Calculated properties

* CaBi2TiO6 in R3: DFT-r2SCAN (remark: signs depend on the cell's orientation) lattice contribution to the linear electro-optic coefficient r33 -10.8 pm/V, lattice contribution to the linear electro-optic coefficient r13 -7.59 pm/V, lattice contribution to the linear electro-optic coefficient r51 -3.96 pm/V, lattice contribution to the linear electro-optic coefficient r41 -4.22 pm/V, lattice contribution to the linear electro-optic coefficient r11 -3.70 pm/V, lattice contribution to the linear electro-optic coefficient r22 -2.55 pm/V
* Na₄Ga₃Ge₃O₁₂Br sodalite, for T = 600 K: DFT-r2SCAN heat-carrier mean free path (median) 31 nm, median group speed of heat-conducting phonon modes 2.4 km/s, median heat-carrier lifetime 9.1 ps